Computed values

When a cubic NiSi2(110)/orthorhombic BiTaO4(010) stack is calculated with r2SCAN+rVV10 (remark: this method failed a lab check: work of separation), the work of separation is 0.29 J/m².